Calculated properties

When CdMg2Sn (F-43m) is calculated with PET-OMat-S (machine-learned potential), the formation energy per atom is -0.03 eV/atom.
When AlFeTi2O6 (Pmm2) is calculated with vdW-DF-C09 (remark: doubtful: it includes the strain energy of another functional's geometry), the formation energy per atom is -2.39 eV/atom.
We ran BLYP on a 2D sheet of ReW2S6 and found that its formation energy per atom is -0.66 eV/atom.
When In3Sn2 (Fmmm) is calculated with PBEsol, the formation energy per atom is 0.00 eV/atom.
We ran r2SCAN on ordered AlSb0.5As0.5 (P-4m2) and found that its formation energy per atom is -0.41 eV/atom.
When Tl2PdSi2 (P-3m1) is calculated with revPBE (remark: doubtful: it includes the strain energy of another functional's geometry), the formation energy per atom is 0.22 eV/atom.
We ran PBE+D3(BJ) on Mg2PCl (R3m) and found that its formation energy per atom is -0.85 eV/atom.
We ran r2SCAN on GaAlP2 (P3m1) (P3m1 order with 38% unlike pairs) and found that its formation energy per atom is -0.62 eV/atom.
When a 2D sheet of SnSSe is calculated with PET-MAD-S 1.6 (machine-learned potential), the formation energy per atom is -0.44 eV/atom.
When ordered CdS0.25Te0.75 (Pmm2) is calculated with PBEsol+D3, the formation energy per atom is -0.36 eV/atom.
When ordered In0.5Ga0.5As0.5Sb0.5 (Pmm2) is calculated with PW91 (remark: doubtful: it includes the strain energy of another functional's geometry), the formation energy per atom is -0.19 eV/atom.
We ran optB88-vdW on SnAl2SrO6 (P4/mmm) (remark: doubtful: it includes the strain energy of another functional's geometry) and found that its formation energy per atom is -2.62 eV/atom.
When Al2Ni2CoTa (Amm2) is calculated with r2SCAN (remark: doubtful: it includes the strain energy of another functional's geometry), the formation energy per atom is -0.40 eV/atom.
When Pb3CGe2 (I-4m2) is calculated with PBE, the formation energy per atom is 0.75 eV/atom.
We ran SevenNet-0 (machine-learned potential) on Bi4Mg4YbEu (C2/m) and found that its formation energy per atom is -0.55 eV/atom.
When skutterudite Os4EuSb12 is calculated with PBE, the formation energy per atom is -0.13 eV/atom.
We ran WC on SiC (Pm) and found that its formation energy per atom is 0.56 eV/atom. As measured, SiC (cubic, beta, F-43m) has a formation enthalpy of -65.3 kJ/mol, or -0.338 eV/atom (298.15 K).
When Li2TaNbO6 (R-3) is calculated with LDA (remark: doubtful: it includes the strain energy of another functional's geometry), the formation energy per atom is -2.94 eV/atom.
When SnPbO2Te (I4mm) is calculated with PBEsol, the formation energy per atom is -0.91 eV/atom.
We ran r²SCAN+rVV10 on ReMoS2Te2 (P3m1) and found that its formation energy per atom is -0.35 eV/atom.
We ran PBE on Sn2Mo (P6222) and found that its formation energy per atom is 0.19 eV/atom.
When nickel monosilicide (P63/mmc) is calculated with LAK (remark: doubtful: it includes the strain energy of another functional's geometry), the formation energy per atom is 0.16 eV/atom. In the lab, NiSi (Pnma) shows a formation enthalpy of -85.772 kJ/mol.
We ran MS2 on ordered Hf0.5Zr0.5N (P-6m2) (P-6m2 ordering, 17% unlike pairs) (remark: doubtful: it includes the strain energy of another functional's geometry) and found that its formation energy per atom is -1.83 eV/atom.
When Sn2CuAuNi4 (R-3m) is calculated with r2SCAN (remark: doubtful: it includes the strain energy of another functional's geometry), the formation energy per atom is -0.09 eV/atom.
When CaSr2O3 (P-3m1) is calculated with PBE, the formation energy per atom is -2.79 eV/atom.
We ran SevenNet-l3i5 (machine-learned potential) on AlIn2ScO6 (R3) and found that its formation energy per atom is -2.36 eV/atom.
We ran LDA on ordered Sn0.5Si0.25Ge0.25O2 (Pmmm) (remark: doubtful: it includes the strain energy of another functional's geometry) and found that its formation energy per atom is -2.11 eV/atom.
When HfTiZr2O8 (C222) is calculated with r²SCAN+rVV10 (remark: doubtful: it includes the strain energy of another functional's geometry), the formation energy per atom is -3.71 eV/atom.
When TiNbSi2 (Cmmm) is calculated with PBE, the formation energy per atom is -0.43 eV/atom.
We ran PET-OMat-S (machine-learned potential) on TaNbP2 (Imm2) and found that its formation energy per atom is -0.95 eV/atom.
We ran MACE-MPA-0 (machine-learned potential) on AuSb3 (I4/mmm) and found that its formation energy per atom is 0.23 eV/atom.
We ran rev-vdW-DF2 on MgGe2SnS5 (P3m1) and found that its formation energy per atom is -0.59 eV/atom.